DFT results

Si, substitutional S next to substitutional Zn, charge +1, spin 1/2, about Cs symmetry, nucleus: Si with 4 Si at 2.35 to 2.36 Å, 3.81 Å from the atom with the most spin, mean of 2 alike, the higher in isotropic coupling's size of 2 such | HSE06 (remark: probably depends on the cell's size; the isotropic part lacks core polarization) | principal ²⁹Si hyperfine value (smallest in size) -2.60 MHz | principal ²⁹Si hyperfine value (middle in size) -2.69 MHz | principal ²⁹Si hyperfine value (largest in size) -11.6 MHz
4H-SiC, interstitial Ru, 4H polytype, charge -1, spin 1/2, about C1 symmetry, nucleus: Si with 4 C at 1.86 to 2.00 Å and 1 Ru at 2.29 Å, 2.29 Å from the atom with the most spin | HSE06 (remark: the isotropic part lacks core polarization) | principal ²⁹Si hyperfine value (smallest in size) 12.6 MHz | principal ²⁹Si hyperfine value (middle in size) 13.8 MHz | principal ²⁹Si hyperfine value (largest in size) 14.8 MHz